Relaxed structures from a DFT study of the reaction O-H* + SiI4 → O-SiI3* + HI (first ligand exchange) on hydroxylated monoclinic HfO2(-111), with 2.3 terminal OH and 2.3 bridging OH per nm²

They can include metastable forms, forms that only their symmetry keeps from distorting, and reference structures, such as a clean host or a free molecule. Many lattices were held, and may come from another functional. Learned potentials proposed many of the starting structures, and made any amorphous part.

A slab (12 H, 36 Hf, 4 I, 78 O and 1 Si atoms), relaxed in r2SCAN+rVV10 with the first 45 atoms held:
131
Lattice="11.8704 0 0 -4.9449 11.0328 0 0 0 27.5" pbc="T T F"
H 5.751 0.775 6.004
H 0.148 4.439 6
H 6.411 8.122 6.001
O 6.536 0.742 6.556
O 0.933 4.409 6.553
O 7.196 8.091 6.554
H 7.313 2.317 6.789
H 1.708 5.995 6.787
H -3.897 9.674 6.787
O 7.827 3.063 7.194
O 2.221 6.74 7.193
O -3.384 10.418 7.194
O 10.59 0.437 7.717
O 4.985 4.115 7.717
O -0.62 7.793 7.717
O 4.18 0.523 7.891
O -1.425 4.201 7.891
O 4.84 7.878 7.891
O 1.743 1.992 8.309
Hf 9.5 2.307 8.263
O 8.008 5.67 8.308
Hf 3.895 5.984 8.263
O 2.403 9.348 8.307
Hf -1.71 9.662 8.263
Hf 6.26 0.164 8.485
O 8.253 0.694 8.528
Hf 3.756 2.563 8.468
Hf 0.655 3.841 8.484
O 2.648 4.372 8.528
Hf -1.849 6.241 8.467
Hf 6.92 7.519 8.484
O -2.957 8.05 8.527
Hf 4.416 9.918 8.467
Hf 0.508 0.409 8.787
Hf 6.774 4.087 8.787
Hf 1.168 7.764 8.787
O 5.817 2.116 9.188
O 0.213 5.793 9.187
O 6.478 9.47 9.187
O -0.556 2.245 9.378
O 5.71 5.923 9.378
O 0.104 9.6 9.378
O 8.502 3.201 9.728
O 2.897 6.879 9.728
O -2.708 10.556 9.728
O 3.701 2.773 10.43
O -1.906 6.442 10.433
O 4.358 10.107 10.441
O 6.614 0.149 10.785
O 1.006 3.83 10.779
O 7.266 7.513 10.804
O 0.206 0.287 10.94
O 6.47 3.983 10.941
O 0.862 7.658 10.937
Hf 5.496 1.982 11.287
Hf -0.111 5.654 11.291
Hf 6.142 9.338 11.302
Hf -0.267 2.274 11.537
O 4.22 0.416 11.589
O -1.376 4.085 11.614
Hf 5.988 5.965 11.599
O 4.885 7.769 11.644
Hf 0.388 9.641 11.552
O 9.625 1.671 11.655
Hf 8.513 3.474 11.732
O 4.023 5.371 11.694
O -1.595 9.038 11.677
Hf -2.691 10.86 11.744
Hf 2.902 7.18 11.752
Hf 8.36 0.116 11.994
Hf 2.755 3.8 11.974
Hf -2.845 7.466 11.975
O 1.768 1.799 12.328
O 8.048 5.459 12.327
O 2.414 9.155 12.352
O 7.234 1.953 12.495
O 1.636 5.64 12.489
O -3.972 9.302 12.539
O 4.553 3.009 12.825
O -1.067 6.682 12.832
O 5.219 10.358 12.864
O -0.293 2.496 13.567
O 0.363 9.929 13.58
O 6.027 6.224 13.653
O 8.805 3.51 13.891
O 3.183 7.223 13.941
O -2.402 10.898 13.903
O 2.395 3.646 14.046
O 8.024 0.009 14.067
O -3.205 7.295 14.084
Hf 7.78 5.306 14.422
Hf 1.471 1.689 14.486
Hf 2.085 9.06 14.498
O -0.012 5.051 14.683
Hf -3.609 9.28 14.71
O 5.597 1.395 14.754
Hf 7.584 1.921 14.815
Hf 4.491 3.222 14.783
Hf 1.98 5.591 14.791
Hf -1.111 6.874 14.797
O 6.256 8.716 14.833
Hf 5.157 10.586 14.842
O 0.277 0.062 14.995
Hf -1.248 3.46 15.03
O 0.885 7.44 14.982
O 6.531 3.787 15.051
Hf 4.889 7.205 15.122
Hf -0.623 10.846 15.087
O 4.07 5.206 15.255
O -1.576 8.902 15.291
O 9.657 1.58 15.404
O 3.261 1.699 15.523
O 3.887 9.091 15.488
O -2.332 5.305 15.554
O 0.423 2.707 16.075
O 1.072 10.066 16.089
O 6.898 6.39 16.209
H 0.951 3.45 16.491
H 7.364 7.249 16.533
H 1.594 10.801 16.515
O 7.308 1.31 16.738
O 1.689 4.961 16.684
O -3.826 8.616 16.752
H 6.542 5.943 17.003
H 8.097 1.262 17.287
H 2.399 5.11 17.324
I 4.32 7.007 18.021
Si -3.83 9.375 18.15
I -1.81 10.813 18.29
I 6.06 10.835 18.303
I 8.1 7.82 20.012

A slab (12 H, 36 Hf, 4 I, 78 O and 1 Si atoms), relaxed in r2SCAN+rVV10 with the first 45 atoms held:
131
Lattice="11.8704 0 0 -4.9449 11.0328 0 0 0 27.5" pbc="T T F"
H 5.751 0.775 6.004
H 0.148 4.439 6
H 6.411 8.122 6.001
O 6.536 0.742 6.556
O 0.933 4.409 6.553
O 7.196 8.091 6.554
H 7.313 2.317 6.789
H 1.708 5.995 6.787
H -3.897 9.674 6.787
O 7.827 3.063 7.194
O 2.221 6.74 7.193
O -3.384 10.418 7.194
O 10.59 0.437 7.717
O 4.985 4.115 7.717
O -0.62 7.793 7.717
O 4.18 0.523 7.891
O -1.425 4.201 7.891
O 4.84 7.878 7.891
O 1.743 1.992 8.309
Hf 9.5 2.307 8.263
O 8.008 5.67 8.308
Hf 3.895 5.984 8.263
O 2.403 9.348 8.307
Hf -1.71 9.662 8.263
Hf 6.26 0.164 8.485
O 8.253 0.694 8.528
Hf 3.756 2.563 8.468
Hf 0.655 3.841 8.484
O 2.648 4.372 8.528
Hf -1.849 6.241 8.467
Hf 6.92 7.519 8.484
O -2.957 8.05 8.527
Hf 4.416 9.918 8.467
Hf 0.508 0.409 8.787
Hf 6.774 4.087 8.787
Hf 1.168 7.764 8.787
O 5.817 2.116 9.188
O 0.213 5.793 9.187
O 6.478 9.47 9.187
O -0.556 2.245 9.378
O 5.71 5.923 9.378
O 0.104 9.6 9.378
O 8.502 3.201 9.728
O 2.897 6.879 9.728
O -2.708 10.556 9.728
O 3.7 2.765 10.431
O -1.906 6.444 10.434
O 4.361 10.118 10.438
O 6.613 0.147 10.786
O 1.005 3.83 10.78
O 7.27 7.513 10.791
O 0.206 0.292 10.939
O 6.471 3.977 10.938
O 0.864 7.656 10.938
Hf 5.495 1.978 11.289
Hf -0.113 5.656 11.291
Hf 6.146 9.337 11.298
Hf -0.27 2.277 11.539
O 4.222 0.413 11.602
O -1.381 4.089 11.612
Hf 5.994 5.959 11.559
O 4.885 7.769 11.619
Hf 0.388 9.636 11.556
O 9.624 1.678 11.67
Hf 8.51 3.49 11.748
O 4.02 5.364 11.677
O -1.593 9.038 11.68
Hf -2.693 10.856 11.747
Hf 2.907 7.176 11.753
Hf 8.361 0.116 11.991
Hf 2.755 3.798 11.973
Hf -2.85 7.465 11.981
O 1.768 1.798 12.337
O 8.032 5.472 12.341
O 2.423 9.151 12.354
O 7.235 1.948 12.504
O 1.634 5.637 12.497
O -3.974 9.306 12.528
O 4.549 3.006 12.827
O -1.064 6.682 12.835
O 5.211 10.354 12.858
O -0.285 2.526 13.565
O 5.983 6.214 13.596
O 0.374 9.909 13.587
O 8.801 3.521 13.908
O 3.206 7.209 13.933
O -2.403 10.892 13.915
O 2.414 3.662 14.055
O -3.199 7.318 14.082
O 3.085 11.019 14.078
Hf 1.467 1.694 14.49
Hf 7.737 5.344 14.488
Hf 2.113 9.045 14.499
O -0.01 5.063 14.708
Hf -3.607 9.287 14.733
O 5.591 1.386 14.756
Hf 7.584 1.923 14.797
Hf 4.491 3.216 14.788
Hf 1.985 5.602 14.784
Hf -1.114 6.88 14.799
O 6.256 8.742 14.793
Hf 5.153 10.575 14.831
O 0.259 0.084 14.98
Hf -1.26 3.471 15.026
O 6.509 3.76 14.995
O 0.899 7.444 14.996
Hf 4.991 7.152 15.085
Hf -0.614 10.832 15.085
O -1.562 8.9 15.316
O 9.658 1.577 15.395
O 4.053 5.22 15.375
O 3.257 1.695 15.532
O -2.339 5.328 15.563
O 3.904 9.049 15.558
O 0.417 2.715 16.078
O 6.721 6.334 16.092
O 1.094 10.061 16.092
H 0.935 3.471 16.478
H 1.609 10.816 16.492
H 7.233 7.019 16.558
O 7.313 1.318 16.731
O 1.672 4.988 16.703
O -3.832 8.813 16.772
H 8.12 1.265 17.253
H 2.446 4.977 17.274
I 4.25 7.348 18.217
Si -3.756 9.511 18.18
I 11.137 0.005 18.444
I -1.668 10.841 18.372
H 4.919 5.941 18.664
I 8.133 7.87 19.989

A slab (12 H, 36 Hf, 4 I, 78 O and 1 Si atoms), relaxed in r2SCAN+rVV10 with the first 45 atoms held:
131
Lattice="11.8704 0 0 -4.9449 11.0328 0 0 0 27.5" pbc="T T F"
H 5.751 0.775 6.004
H 0.148 4.439 6
H 6.411 8.122 6.001
O 6.536 0.742 6.556
O 0.933 4.409 6.553
O 7.196 8.091 6.554
H 7.313 2.317 6.789
H 1.708 5.995 6.787
H -3.897 9.674 6.787
O 7.827 3.063 7.194
O 2.221 6.74 7.193
O -3.384 10.418 7.194
O 10.59 0.437 7.717
O 4.985 4.115 7.717
O -0.62 7.793 7.717
O 4.18 0.523 7.891
O -1.425 4.201 7.891
O 4.84 7.878 7.891
O 1.743 1.992 8.309
Hf 9.5 2.307 8.263
O 8.008 5.67 8.308
Hf 3.895 5.984 8.263
O 2.403 9.348 8.307
Hf -1.71 9.662 8.263
Hf 6.26 0.164 8.485
O 8.253 0.694 8.528
Hf 3.756 2.563 8.468
Hf 0.655 3.841 8.484
O 2.648 4.372 8.528
Hf -1.849 6.241 8.467
Hf 6.92 7.519 8.484
O -2.957 8.05 8.527
Hf 4.416 9.918 8.467
Hf 0.508 0.409 8.787
Hf 6.774 4.087 8.787
Hf 1.168 7.764 8.787
O 5.817 2.116 9.188
O 0.213 5.793 9.187
O 6.478 9.47 9.187
O -0.556 2.245 9.378
O 5.71 5.923 9.378
O 0.104 9.6 9.378
O 8.502 3.201 9.728
O 2.897 6.879 9.728
O -2.708 10.556 9.728
O 3.702 2.766 10.432
O -1.91 6.445 10.432
O 4.363 10.122 10.444
O 6.618 0.148 10.795
O 1.004 3.826 10.774
O 7.269 7.519 10.798
O 0.21 0.293 10.944
O 6.471 3.973 10.935
O 0.86 7.658 10.939
Hf 5.5 1.978 11.292
Hf -0.116 5.652 11.289
Hf 6.136 9.345 11.311
Hf -0.268 2.278 11.542
Hf 5.993 5.958 11.538
O 4.223 0.418 11.596
O -1.383 4.085 11.608
O 4.881 7.768 11.626
Hf 0.388 9.641 11.565
O 9.627 1.673 11.678
Hf 8.512 3.478 11.747
O 4.019 5.366 11.667
Hf 2.894 7.173 11.748
O -1.595 9.041 11.682
Hf -2.687 10.867 11.745
Hf 8.368 0.107 12.017
Hf 2.755 3.803 11.972
Hf -2.847 7.464 11.979
O 1.77 1.809 12.341
O 8.034 5.462 12.335
O 2.42 9.151 12.357
O 7.237 1.943 12.514
O 1.621 5.628 12.483
O -3.963 9.313 12.54
O 4.561 3.019 12.833
O -1.075 6.67 12.837
O 5.211 10.34 12.883
O -0.278 2.542 13.568
O 5.996 6.207 13.575
O 0.365 9.918 13.592
O 8.79 3.525 13.909
O 3.175 7.172 13.898
O -2.391 10.918 13.912
O 2.432 3.688 14.057
O -3.225 7.303 14.08
O 3.086 11.01 14.108
Hf 1.467 1.706 14.497
Hf 7.752 5.339 14.467
Hf 2.09 9.039 14.498
O -0.018 5.059 14.722
Hf -3.597 9.31 14.691
O 5.587 1.402 14.77
Hf 7.587 1.918 14.82
Hf 4.5 3.236 14.793
Hf 1.964 5.602 14.804
Hf -1.13 6.874 14.802
O 6.285 8.723 14.795
Hf 5.153 10.554 14.895
O 0.27 0.08 14.965
Hf -1.264 3.462 15.038
O 6.519 3.781 15.047
Hf 4.96 7.151 14.996
O 0.882 7.439 14.995
Hf -0.626 10.851 15.113
O -1.586 8.881 15.254
O 9.663 1.578 15.384
O 4.059 5.27 15.427
O 3.263 1.739 15.518
O 3.894 8.967 15.509
O -2.355 5.317 15.563
O 0.414 2.71 16.083
O 6.677 6.409 16.12
O 1.095 10.06 16.084
H 0.929 3.457 16.502
H 1.607 10.793 16.521
O 7.321 1.327 16.746
O 1.681 4.981 16.716
H 7.495 7.838 16.705
O -3.846 8.678 16.823
H 6.602 5.842 16.9
H 8.097 1.296 17.315
H 2.445 4.957 17.3
I -1.856 10.735 18.031
I 5.666 10.312 18.054
Si -3.885 9.219 18.474
I 8.178 6.818 19.262
I -3.934 10.109 20.916

A slab (12 H, 36 Hf, 4 I, 78 O and 1 Si atoms), relaxed in r2SCAN+rVV10 with the first 45 atoms held:
131
Lattice="11.8704 0 0 -4.9449 11.0328 0 0 0 27.5" pbc="T T F"
H 5.751 0.775 6.004
H 0.148 4.439 6
H 6.411 8.122 6.001
O 6.536 0.742 6.556
O 0.933 4.409 6.553
O 7.196 8.091 6.554
H 7.313 2.317 6.789
H 1.708 5.995 6.787
H -3.897 9.674 6.787
O 7.827 3.063 7.194
O 2.221 6.74 7.193
O -3.384 10.418 7.194
O 10.59 0.437 7.717
O 4.985 4.115 7.717
O -0.62 7.793 7.717
O 4.18 0.523 7.891
O -1.425 4.201 7.891
O 4.84 7.878 7.891
O 1.743 1.992 8.309
Hf 9.5 2.307 8.263
O 8.008 5.67 8.308
Hf 3.895 5.984 8.263
O 2.403 9.348 8.307
Hf -1.71 9.662 8.263
Hf 6.26 0.164 8.485
O 8.253 0.694 8.528
Hf 3.756 2.563 8.468
Hf 0.655 3.841 8.484
O 2.648 4.372 8.528
Hf -1.849 6.241 8.467
Hf 6.92 7.519 8.484
O -2.957 8.05 8.527
Hf 4.416 9.918 8.467
Hf 0.508 0.409 8.787
Hf 6.774 4.087 8.787
Hf 1.168 7.764 8.787
O 5.817 2.115 9.188
O 0.213 5.793 9.187
O 6.478 9.47 9.187
O -0.555 2.245 9.378
O 5.71 5.923 9.378
O 0.105 9.6 9.378
O 8.502 3.201 9.728
O 2.897 6.879 9.728
O -2.708 10.556 9.728
O 3.702 2.77 10.432
O -1.901 6.452 10.433
O 4.363 10.129 10.44
O 6.618 0.142 10.793
O 1.008 3.833 10.776
O 7.271 7.53 10.796
O 0.209 0.293 10.945
O 6.467 3.977 10.941
O 0.863 7.654 10.938
Hf 5.498 1.98 11.292
Hf -0.111 5.656 11.292
Hf 6.134 9.345 11.307
Hf -0.268 2.282 11.535
Hf 0.39 9.633 11.547
O 4.226 0.413 11.6
O -1.386 4.092 11.588
Hf 5.991 5.973 11.556
O 4.874 7.769 11.589
O 9.633 1.672 11.69
Hf 8.511 3.488 11.742
O 4.025 5.364 11.691
O -1.6 9.043 11.67
Hf -2.691 10.864 11.743
Hf 2.905 7.172 11.76
Hf 8.373 0.103 12.01
Hf 2.756 3.801 11.978
Hf -2.845 7.47 11.976
O 1.777 1.806 12.335
O 8.027 5.484 12.316
O 2.414 9.146 12.363
O 7.241 1.939 12.499
O 1.629 5.629 12.501
O -3.98 9.312 12.552
O 4.542 3.001 12.833
O -1.061 6.681 12.847
O 5.194 10.301 12.889
O -0.253 2.596 13.546
O 6.004 6.3 13.595
O 0.337 9.86 13.585
O 8.8 3.537 13.878
O 3.205 7.187 13.935
O -2.381 10.892 13.893
O 2.435 3.671 14.074
O -3.175 7.352 14.076
O 3.069 11.007 14.098
Hf 7.748 5.348 14.445
Hf 1.473 1.712 14.484
Hf 2.116 9.032 14.507
O 5.577 1.383 14.717
O -0.006 5.092 14.741
Hf -3.637 9.328 14.695
O 0.246 0.119 14.843
Hf 7.583 1.933 14.777
Hf 4.49 3.212 14.798
Hf 1.988 5.612 14.807
Hf -1.119 6.885 14.816
O 6.502 3.755 14.931
Hf 5.128 10.587 14.902
Hf -1.261 3.488 15.01
O 0.886 7.455 15.012
O 6.299 8.771 14.966
Hf -0.603 10.839 15.048
Hf 4.998 7.147 15.132
O 9.647 1.615 15.325
O 4.065 5.238 15.409
O -2.342 5.322 15.522
O -1.661 8.933 15.47
O 3.896 8.996 15.526
O 3.256 1.665 15.565
O 6.755 6.28 16.012
O 0.414 2.722 16.062
O 1.062 10.071 16.092
H 0.927 3.46 16.491
H 1.582 10.823 16.494
O 7.289 1.336 16.698
O 1.705 5.004 16.725
H 7.056 6.156 16.926
H -2.829 8.823 17.121
O -3.722 9.229 17.051
H 8.039 1.269 17.298
H 2.484 4.959 17.287
I 5.755 11.028 17.891
Si 7.222 8.881 18.441
I 5.052 7.48 18.473
I 8.758 6.696 18.778
I -3.972 9.831 20.616

A slab (12 H, 36 Hf, 4 I, 78 O and 1 Si atoms), relaxed in r2SCAN+rVV10 with the first 45 atoms held:
131
Lattice="11.8704 0 0 -4.9449 11.0328 0 0 0 27.5" pbc="T T F"
H 5.751 0.775 6.004
H 0.148 4.439 6
H 6.411 8.122 6.001
O 6.536 0.742 6.556
O 0.933 4.409 6.553
O 7.196 8.091 6.554
H 7.313 2.317 6.789
H 1.708 5.995 6.787
H -3.897 9.674 6.787
O 7.827 3.063 7.194
O 2.221 6.74 7.193
O -3.384 10.418 7.194
O 10.59 0.437 7.717
O 4.985 4.115 7.717
O -0.62 7.793 7.717
O 4.18 0.523 7.891
O -1.425 4.201 7.891
O 4.84 7.878 7.891
O 1.743 1.992 8.309
Hf 9.5 2.307 8.263
O 8.008 5.67 8.308
Hf 3.895 5.984 8.263
O 2.403 9.348 8.307
Hf -1.71 9.662 8.263
Hf 6.26 0.164 8.485
O 8.253 0.694 8.528
Hf 3.756 2.563 8.468
Hf 0.655 3.841 8.484
O 2.648 4.372 8.528
Hf -1.849 6.241 8.467
Hf 6.92 7.519 8.484
O -2.957 8.05 8.527
Hf 4.416 9.918 8.467
Hf 0.508 0.409 8.787
Hf 6.774 4.087 8.787
Hf 1.168 7.764 8.787
O 5.817 2.115 9.188
O 0.213 5.793 9.187
O 6.478 9.47 9.187
O -0.555 2.245 9.378
O 5.71 5.923 9.378
O 0.105 9.6 9.378
O 8.502 3.201 9.728
O 2.897 6.879 9.728
O -2.708 10.556 9.728
O 3.699 2.768 10.438
O -1.904 6.442 10.434
O 4.359 10.121 10.434
O 6.609 0.152 10.782
O 1.009 3.828 10.789
O 7.27 7.507 10.783
O 0.206 0.297 10.937
O 6.469 3.976 10.94
O 0.867 7.652 10.938
Hf 5.487 1.982 11.298
Hf -0.112 5.655 11.294
Hf 6.15 9.334 11.293
Hf -0.268 2.278 11.542
Hf 0.391 9.634 11.539
O 4.223 0.412 11.617
O -1.379 4.09 11.619
Hf 5.994 5.958 11.552
O 4.883 7.769 11.613
O 9.623 1.683 11.671
Hf 8.51 3.494 11.749
O 4.018 5.36 11.683
O -1.589 9.039 11.673
Hf 2.908 7.174 11.753
Hf -2.701 10.849 11.752
Hf 8.357 0.119 11.981
Hf 2.759 3.79 11.994
Hf -2.852 7.473 11.98
O 8.034 5.476 12.343
O 2.425 9.154 12.348
O 1.766 1.793 12.353
O 7.234 1.95 12.504
O 1.637 5.628 12.508
O -3.979 9.303 12.508
O -1.056 6.69 12.835
O 5.208 10.365 12.841
O 4.544 2.999 12.855
O -0.286 2.517 13.573
O 5.985 6.222 13.581
O 0.379 9.89 13.571
O 8.8 3.524 13.912
O 3.197 7.224 13.927
O -2.419 10.875 13.916
O 2.415 3.643 14.091
O -3.177 7.334 14.076
O 3.08 11.018 14.074
Hf 1.46 1.678 14.507
Hf 7.732 5.359 14.49
Hf 2.122 9.045 14.501
O -0.017 5.069 14.71
O 5.588 1.391 14.758
Hf 7.582 1.93 14.795
Hf 4.485 3.211 14.833
Hf 1.982 5.61 14.781
Hf -1.115 6.886 14.799
O 6.242 8.751 14.755
Hf -3.629 9.279 14.796
Hf 5.147 10.575 14.804
O 0.237 0.09 15.013
Hf -1.263 3.471 15.026
O 6.506 3.771 14.991
O 0.895 7.451 14.991
Hf -0.609 10.817 15.03
Hf 4.995 7.152 15.068
O 9.655 1.573 15.401
O 4.047 5.244 15.351
O -1.557 8.924 15.404
O 3.249 1.636 15.577
O -2.339 5.337 15.566
O 3.908 9.048 15.572
O 0.411 2.722 16.091
O 6.721 6.378 16.062
O 1.07 10.067 16.098
H 0.925 3.488 16.475
H 7.228 7.137 16.469
H 1.591 10.822 16.489
O 7.313 1.323 16.727
O 1.663 5.026 16.707
O 7.964 8.662 16.726
H 8.121 1.278 17.248
H 2.439 4.969 17.274
H -3.103 8.614 17.254
I 4.547 3.228 18.254
I 4.399 7.278 18.337
I 7.875 5.282 19.092
Si 5.46 5.256 19.294
I 4.837 5.218 21.649

A slab (12 H, 36 Hf, 4 I, 78 O and 1 Si atoms), relaxed in r2SCAN+rVV10 with the first 45 atoms held:
131
Lattice="11.8704 0 0 -4.9449 11.0328 0 0 0 27.5" pbc="T T F"
H 5.751 0.775 6.004
H 0.148 4.439 6
H 6.411 8.122 6.001
O 6.536 0.742 6.556
O 0.933 4.409 6.553
O 7.196 8.091 6.554
H 7.313 2.317 6.789
H 1.708 5.995 6.787
H -3.897 9.674 6.787
O 7.827 3.063 7.194
O 2.221 6.74 7.193
O -3.384 10.418 7.194
O 10.59 0.437 7.717
O 4.985 4.115 7.717
O -0.62 7.793 7.717
O 4.18 0.523 7.891
O -1.425 4.201 7.891
O 4.84 7.878 7.891
O 1.743 1.992 8.309
Hf 9.5 2.307 8.263
O 8.008 5.67 8.308
Hf 3.895 5.984 8.263
O 2.403 9.348 8.307
Hf -1.71 9.662 8.263
Hf 6.26 0.164 8.485
O 8.253 0.694 8.528
Hf 3.756 2.563 8.468
Hf 0.655 3.841 8.484
O 2.648 4.372 8.528
Hf -1.849 6.241 8.467
Hf 6.92 7.519 8.484
O -2.957 8.05 8.527
Hf 4.416 9.918 8.467
Hf 0.508 0.409 8.787
Hf 6.774 4.087 8.787
Hf 1.168 7.764 8.787
O 5.817 2.115 9.188
O 0.213 5.793 9.187
O 6.478 9.47 9.187
O -0.555 2.245 9.378
O 5.71 5.923 9.378
O 0.105 9.6 9.378
O 8.502 3.201 9.728
O 2.897 6.879 9.728
O -2.708 10.556 9.728
O 3.699 2.765 10.435
O -1.905 6.443 10.435
O 4.36 10.123 10.436
O 6.613 0.149 10.785
O 1.006 3.829 10.782
O 7.27 7.507 10.786
O 0.206 0.297 10.938
O 6.47 3.977 10.938
O 0.867 7.652 10.938
Hf 5.493 1.978 11.293
Hf -0.114 5.656 11.293
Hf 6.148 9.336 11.297
Hf -0.269 2.278 11.541
Hf 0.392 9.633 11.54
O 4.225 0.412 11.613
O -1.381 4.092 11.617
Hf 5.994 5.959 11.553
O 4.883 7.768 11.615
O 9.625 1.685 11.68
O 4.017 5.36 11.678
O -1.588 9.038 11.674
Hf 8.509 3.497 11.751
Hf 2.908 7.171 11.755
Hf -2.699 10.849 11.751
Hf 8.363 0.118 11.99
Hf 2.754 3.793 11.982
Hf -2.852 7.473 11.983
O 1.768 1.795 12.348
O 8.028 5.478 12.35
O 2.427 9.15 12.354
O 7.237 1.952 12.502
O 1.63 5.625 12.507
O -3.975 9.304 12.509
O 4.547 3.008 12.837
O -1.055 6.686 12.842
O 5.208 10.357 12.85
O -0.273 2.543 13.57
O 5.979 6.221 13.588
O 0.375 9.886 13.571
O 8.795 3.532 13.914
O 3.196 7.194 13.925
O -2.407 10.885 13.915
O 2.422 3.652 14.078
O -3.179 7.337 14.078
O 3.082 11.022 14.081
Hf 1.468 1.684 14.502
Hf 7.727 5.365 14.503
Hf 2.119 9.037 14.5
O 5.589 1.391 14.727
O -0.009 5.075 14.746
Hf 7.584 1.932 14.796
Hf 4.491 3.208 14.802
Hf 1.985 5.602 14.791
Hf -1.114 6.892 14.806
O 6.251 8.751 14.775
Hf -3.624 9.284 14.79
Hf 5.144 10.57 14.827
O 0.246 0.097 14.981
Hf -1.266 3.477 15.021
O 6.502 3.77 14.998
O 0.903 7.444 15.014
Hf -0.603 10.825 15.031
Hf 4.997 7.15 15.074
O 9.658 1.589 15.392
O 4.053 5.229 15.398
O -1.552 8.927 15.398
O 3.906 9.028 15.528
O 3.259 1.662 15.573
O -2.342 5.343 15.564
O 0.399 2.705 16.098
O 6.71 6.381 16.086
O 1.073 10.071 16.09
H 0.918 3.464 16.487
H 7.226 7.131 16.491
H 1.591 10.829 16.483
O 7.29 1.327 16.719
O 1.716 4.977 16.726
O -3.884 8.677 16.725
H 2.536 4.822 17.203
H -3.074 8.625 17.242
H 8.069 1.259 17.281
I 5.681 10.948 18.12
I 4.02 7.24 18.368
Si 5.334 8.966 19.526
I 7.464 8.028 20.23
I 4.06 9.647 21.487

A slab (12 H, 36 Hf, 4 I, 78 O and 1 Si atoms), relaxed in r2SCAN+rVV10 with the first 45 atoms held:
131
Lattice="11.8704 0 0 -4.9449 11.0328 0 0 0 27.5" pbc="T T F"
H 5.751 0.775 6.004
H 0.148 4.439 6
H 6.411 8.122 6.001
O 6.536 0.742 6.556
O 0.933 4.409 6.553
O 7.196 8.091 6.554
H 7.313 2.317 6.789
H 1.708 5.995 6.787
H -3.897 9.674 6.787
O 7.827 3.063 7.194
O 2.221 6.74 7.193
O -3.384 10.418 7.194
O 10.59 0.437 7.717
O 4.985 4.115 7.717
O -0.62 7.793 7.717
O 4.18 0.523 7.891
O -1.425 4.201 7.891
O 4.84 7.878 7.891
O 1.743 1.992 8.309
Hf 9.5 2.307 8.263
O 8.008 5.67 8.308
Hf 3.895 5.984 8.263
O 2.403 9.348 8.307
Hf -1.71 9.662 8.263
Hf 6.26 0.164 8.485
O 8.253 0.694 8.528
Hf 3.756 2.563 8.468
Hf 0.655 3.841 8.484
O 2.648 4.372 8.528
Hf -1.849 6.241 8.467
Hf 6.92 7.519 8.484
O -2.957 8.05 8.527
Hf 4.416 9.918 8.467
Hf 0.508 0.409 8.787
Hf 6.774 4.087 8.787
Hf 1.168 7.764 8.787
O 5.817 2.116 9.188
O 0.213 5.793 9.187
O 6.478 9.47 9.187
O -0.556 2.245 9.378
O 5.71 5.923 9.378
O 0.104 9.6 9.378
O 8.502 3.201 9.728
O 2.897 6.879 9.728
O -2.708 10.556 9.728
O 3.699 2.768 10.438
O -1.904 6.443 10.434
O 4.359 10.121 10.434
O 6.609 0.152 10.782
O 1.009 3.828 10.788
O 7.27 7.507 10.783
O 0.206 0.297 10.937
O 6.47 3.976 10.94
O 0.867 7.652 10.937
Hf 5.487 1.982 11.298
Hf -0.112 5.655 11.294
Hf 6.15 9.334 11.292
Hf -0.268 2.278 11.541
Hf 0.391 9.634 11.539
O 4.223 0.412 11.616
O -1.379 4.09 11.618
Hf 5.994 5.958 11.552
O 4.883 7.769 11.612
O 9.623 1.683 11.671
Hf 8.51 3.493 11.749
O 4.018 5.36 11.682
O -1.588 9.039 11.673
Hf 2.908 7.174 11.753
Hf -2.701 10.849 11.751
Hf 8.357 0.119 11.981
Hf 2.758 3.79 11.994
Hf -2.852 7.474 11.98
O 8.035 5.476 12.343
O 2.425 9.154 12.348
O 1.766 1.794 12.352
O 7.234 1.95 12.504
O 1.636 5.628 12.509
O -3.978 9.303 12.507
O -1.055 6.691 12.836
O 5.208 10.365 12.841
O 4.544 2.999 12.855
O -0.285 2.521 13.573
O 5.986 6.224 13.58
O 0.378 9.89 13.571
O 8.802 3.525 13.912
O 3.197 7.224 13.927
O -2.419 10.876 13.916
O 2.415 3.644 14.091
O -3.176 7.335 14.076
O 3.08 11.019 14.074
Hf 1.461 1.679 14.507
Hf 7.734 5.36 14.489
Hf 2.123 9.045 14.502
O -0.015 5.07 14.714
O 5.589 1.392 14.759
Hf 7.583 1.931 14.794
Hf 4.485 3.212 14.832
Hf 1.982 5.61 14.784
Hf -1.114 6.887 14.8
O 6.243 8.751 14.754
Hf -3.629 9.28 14.795
Hf 5.147 10.576 14.804
O 0.238 0.091 15.011
Hf -1.262 3.471 15.027
O 6.507 3.772 14.987
O 0.898 7.451 14.998
Hf -0.609 10.819 15.029
Hf 4.996 7.152 15.068
O 9.656 1.574 15.4
O 4.049 5.244 15.35
O -1.556 8.925 15.403
O 3.249 1.639 15.577
O -2.338 5.338 15.566
O 3.908 9.049 15.571
O 0.411 2.721 16.092
O 6.722 6.377 16.061
O 1.068 10.069 16.097
H 0.928 3.483 16.478
H 7.229 7.136 16.468
H 1.59 10.824 16.487
O 7.318 1.322 16.726
O 1.674 5.021 16.71
O 7.965 8.664 16.725
H 8.128 1.274 17.243
H 2.454 4.962 17.271
H -3.102 8.616 17.252
I 4.63 3.233 18.254
I 4.412 7.279 18.345
I 7.925 5.346 19.087
Si 5.511 5.275 19.292
I 4.897 5.224 21.65
